Simulation summary

At the r2SCAN+D3(BJ)-ATM level, Na2ZrCl6 (sodium hexachlorozirconate(IV)) [No. 148] shows a directional harmonic mean hole mass ⟨1/mh*⟩⁻¹ of 1.342 m_0. According to DFT-HSE06, ZrCs2Cl4Br2 [No. 12] (remark: doubtful) has a directional harmonic mean hole mass ⟨1/mh*⟩⁻¹ of 3.197 m_0. According to DFT-PBEsol, Li2FrP [No. 59] (remark: doubtful) has a directional harmonic mean hole mass ⟨1/mh*⟩⁻¹ of 0.464 m_0. At the DFT (LDA) level, BaPtO3 (barium platinate) [No. 186] shows a directional harmonic mean hole mass ⟨1/mh*⟩⁻¹ of 2.548 m_0. According to optB88-vdW, a sheet of Hf2PtS3Se3 [Cm] (2 layers) has a directional harmonic mean hole mass ⟨1/mh*⟩⁻¹ of 0.269 m_0. According to optPBE-vdW, Au2ScLuBa2Te6 [No. 12] has a directional harmonic mean hole mass ⟨1/mh*⟩⁻¹ of 0.278 m_0. At the DFT-r2SCAN level, BaLi2SiSTeSe2 [No. 8] shows a directional harmonic mean hole mass ⟨1/mh*⟩⁻¹ of 0.742 m_0, a Hill shear modulus of 17.58 GPa, a Young's modulus E in the Hill approximation of 45.04 GPa, a highest phonon frequency at q = 0 for the cell used in the calculation of 495.0 cm-1, an enthalpy of mixing ΔH_mix from the Cm end members Li2BaSiSSe3 and Li2BaSiSTe3 of 6.693 meV atom⁻¹ and a Poisson's ratio from the Hill-averaged bulk and shear moduli of 0.281. At the PBEsol+U level, ZnTa2O6 [C2/m] (remark: doubtful) shows a directional harmonic mean hole mass ⟨1/mh*⟩⁻¹ of 1.978 m_0. According to revTPSS, RhCoAs2S2 [No. 4] (remark: doubtful) has a directional harmonic mean hole mass ⟨1/mh*⟩⁻¹ of 0.453 m_0. At the AM05 level, Sr3In3SnGe2H3 [R3] shows a directional harmonic mean hole mass ⟨1/mh*⟩⁻¹ of 0.356 m_0 and an enthalpy of mixing ΔH_mix from the P3m1 end members SrInGeH and SrInSnH of 2.255 meV atom⁻¹. At the rVV10 level, ThOPo [No. 129] shows a directional harmonic mean hole mass ⟨1/mh*⟩⁻¹ of 0.291 m_0, a Hill shear modulus of 30.27 GPa, a Young's modulus E in the Hill approximation of 74.05 GPa, a C11 of 149.5 GPa and a C12 of 34.41 GPa. At the DFT-PBEsol level, ordered TlBr0.8I0.2 [No. 12] (remark: doubtful) shows a directional harmonic mean hole mass ⟨1/mh*⟩⁻¹ of 0.355 m_0. At the rev-vdW-DF2 level, a 2D sheet of MoWS2Se2 [No. 26] (1-layer-thick film) shows a directional harmonic mean hole mass ⟨1/mh*⟩⁻¹ of 0.530 m_0. According to DFT-r2SCAN, HfCs2Cl5I [No. 107] has a directional harmonic mean hole mass ⟨1/mh*⟩⁻¹ of 1.035 m_0, a Hill shear modulus of 6.22 GPa, a Young's modulus E in the Hill approximation of 15.73 GPa, a C11 of 20.63 GPa, a C12 of 5.77 GPa and a C13 of 8.13 GPa. According to r2SCAN+SOC, Tl2BeSiTe4 [No. 121] has a directional harmonic mean hole mass ⟨1/mh*⟩⁻¹ of 0.501 m_0. At the rVV10 level, γ-H4NI shows a directional harmonic mean hole mass ⟨1/mh*⟩⁻¹ of 1.267 m_0. According to DFT-r2SCAN, AlIn2GaP3Sb [Pm] has a directional harmonic mean hole mass ⟨1/mh*⟩⁻¹ of 0.178 m_0, a Hill shear modulus of 37.58 GPa, a Young's modulus E in the Hill approximation of 95.26 GPa, an enthalpy of mixing ΔH_mix from the Amm2 end members In3GaP3Sb and Al3GaP3Sb of 5.496 meV atom⁻¹, a Poisson's ratio from the Hill-averaged bulk and shear moduli of 0.268 and a Vickers hardness predicted by an empirical model of 5.675 GPa. According to DFT-PBEsol, Y4TeSSe4 [No. 8] (remark: doubtful: two programs disagree under PBEsol) has a directional harmonic mean hole mass ⟨1/mh*⟩⁻¹ of 0.504 m_0. According to DFT-r2SCAN, GaAl2Cd3As3Se3 [No. 8] has a directional harmonic mean hole mass ⟨1/mh*⟩⁻¹ of 0.216 m_0, a Hill shear modulus of 28.42 GPa, a Young's modulus E in the Hill approximation of 74.00 GPa, an enthalpy of mixing ΔH_mix from the R3m end members CdAlAsSe and CdGaAsSe of 0.970 meV atom⁻¹, a Poisson's ratio from the Hill-averaged bulk and shear moduli of 0.302 and a polycrystalline longitudinal sound velocity of 4.468 km/s. At the GAM level, CaAl2Te4 [P4/nbm] shows a directional harmonic mean hole mass ⟨1/mh*⟩⁻¹ of 0.553 m_0, a C11 of 23.39 GPa, a C12 of 23.87 GPa, a C13 of 12.89 GPa and a C33 of 58.48 GPa. According to DFT-PBEsol, Na3Ba3Sb2Bi [No. 189] has a directional harmonic mean hole mass ⟨1/mh*⟩⁻¹ of 0.212 m_0. According to r2SCAN+D3(BJ), Sb2SnTeSe4 [No. 1] (remark: doubtful) has a directional harmonic mean hole mass ⟨1/mh*⟩⁻¹ of 0.632 m_0. At the DFT-r2SCAN level, Sn4Zn4AsP5Sb2 [No. 1] shows a directional harmonic mean hole mass ⟨1/mh*⟩⁻¹ of 0.117 m_0 and an enthalpy of mixing ΔH_mix from the C2 end members Zn2Sn2As3Sb and Zn2Sn2P3Sb of -0.479 meV atom⁻¹. According to DFT-PBEsol, Ag2GeS3 [No. 14] has a directional harmonic mean hole mass ⟨1/mh*⟩⁻¹ of 1.201 m_0.